SnGeBi4Se8, 2D form; vdW-DF3-opt2; calculated bandgap: 0.00 eV
tetragonal MgCuP [P4/nmm, No. 129]; HSE06; calculated bandgap: 0.66 eV